formula, symmetry, case, functional, remark, average electron effective mass [m0]
C4H12Cl2PtS2, "P21/c, No. 14", under 1 GPa, HSE06+D3, -, 1.33
Pb2CdBeTe4, "P3m1, No. 156", -, WC, -, 0.57
Si2ZrGeO8, "I-42m, No. 121", -, DFT-r2SCAN, -, 0.38
Pb2TiSnO6, Pmm2, -, DFT-PBEsol, -, 0.59
RbMgCuTe2, "I-4m2, No. 119", -, DFT-HSE06, -, 0.19
GaAlSb2, "Cm, No. 8", -, DFT (LDA), -, 0.04
YSc2Al2N5, "R3m, No. 160", -, DFT-PBEsol, doubtful: the gap is so narrow that the bands may be inverted, 0.30
Ge2PN3, "P21, No. 4", -, M11-L, -, 0.65
C4H9PO4Te, "Pc, No. 7", -, rVV10, doubtful, 2.18
InGa2Al2P5, "C2221, No. 20", -, DFT-PBEsol, doubtful: it relaxed to a cell whose proportions differ from the given one's by over 8%, 0.35
Rb2K2AgAuAs2, "Pm, No. 6", -, DFT-PBEsol, -, 0.36
C5H13N3O3, "P-1, No. 2", "(001)-plane biaxial strain: +2%, cell clamped out of plane", r2SCAN+rVV10, "doubtful: a control may not isolate what it is meant to, or may not be quite as described", 7.11
Ac2S2Te, "P-3m1, No. 164", -, SOGGA, doubtful, 0.45
MgPb4SSe4, "I4/m, No. 87", -, GLLB-SC, -, 0.24
Sc3BiTe5Se, "P21/m, No. 11", -, GLLB-SC, -, 0.65
Ta3NbSn2Se12, "P1, No. 1", -, HSE12s, -, 1.07